{"formula": "hexagonal Co1 Hf6 Zn2", "sg": "No. 189", "case": "point defect Nb_Hf (13-fold site), 16.7% Nb", "xc": "PBEsol+DMFT", "largest lasting magnetic moment of any d shell in the paramagnetic regime [μB]": 0.221, "maximum equal-time d-shell moment [μB]": 1.816}
{"formula": "tetragonal ordered Hf1.5Ti0.5Pd", "sg": "No. 99", "xc": "PBEsol+DMFT", "largest lasting magnetic moment of any d shell in the paramagnetic regime [μB]": 0.128, "maximum equal-time d-shell moment [μB]": 1.647, "effective mass enhancement": 1.058}
{"formula": "CrCo2Ga Heusler alloy", "case": "point defect Ge_Ga, 1 in 8", "xc": "PBEsol+DMFT", "largest lasting magnetic moment of any d shell in the paramagnetic regime [μB]": 2.574, "maximum equal-time d-shell moment [μB]": 3.057}
{"formula": "RhPt4", "case": "(110) film, about 9 Å thick ({210} on the underlying cubic axes), with Co for the outermost Pt", "xc": "PBEsol+DMFT", "largest lasting magnetic moment of any d shell in the paramagnetic regime [μB]": 1.833, "maximum equal-time d-shell moment [μB]": 2.022, "effective mass enhancement": 4.311}
{"formula": "monoclinic I4 Mg1 V1", "sg": "No. 10", "case": "2D slab, 1 layer", "xc": "PBEsol+DMFT", "largest lasting magnetic moment of any d shell in the paramagnetic regime [μB]": 3.021, "maximum equal-time d-shell moment [μB]": 3.109}
{"formula": "tetragonal Ge1 Li2 O5 V1", "sg": "No. 129", "case": "point defect Sn_Ge, 1 in 4", "xc": "PBEsol+DMFT", "largest lasting magnetic moment of any d shell in the paramagnetic regime [μB]": 1.028, "maximum equal-time d-shell moment [μB]": 1.589}
{"formula": "orthorhombic Mo1 S8 Ta2 V1", "sg": "No. 25", "xc": "PBEsol+DMFT", "largest lasting magnetic moment of any d shell in the paramagnetic regime [μB]": 0.868, "maximum equal-time d-shell moment [μB]": 1.942}
{"formula": "monoclinic Fe1 O6 Ru1 Sr2", "sg": "No. 12", "case": "neutral point defect Vac_Ru, 40-atom cell", "xc": "PBEsol+DMFT", "largest lasting magnetic moment of any d shell in the paramagnetic regime [μB]": 3.573, "maximum equal-time d-shell moment [μB]": 3.737}
{"formula": "tetragonal Ga3 Pt1 Ru2", "sg": "No. 123", "xc": "PBEsol+DMFT", "largest lasting magnetic moment of any d shell in the paramagnetic regime [μB]": 0.047, "maximum equal-time d-shell moment [μB]": 1.434}
{"formula": "tetragonal Al1 Co1 Ti1", "sg": "No. 107", "case": "neutral point defect Vac_Co, 27-atom cell", "xc": "PBEsol+DMFT", "largest lasting magnetic moment of any d shell in the paramagnetic regime [μB]": 0.269, "maximum equal-time d-shell moment [μB]": 1.649}
{"formula": "trigonal Al2 C2 Ti3 V1", "sg": "No. 164", "xc": "PBEsol+DMFT", "largest lasting magnetic moment of any d shell in the paramagnetic regime [μB]": 0.145, "maximum equal-time d-shell moment [μB]": 1.796}
{"formula": "monoclinic Br6 K2 Ru1 (001) surface", "sg": "No. 12", "case": "11.8 Å film", "xc": "PBEsol+DMFT", "largest lasting magnetic moment of any d shell in the paramagnetic regime [μB]": 1.755, "maximum equal-time d-shell moment [μB]": 2.146}